DFT results

Ir1 O6 Sr2 Zn1 (space group I4/m) by DFT-r2SCAN → ρ_calc 7.11 g/cm³, signed distance to the hull of all other phases (positive above) -27 meV atom⁻¹, E_coh per atom 4.93 eV per atom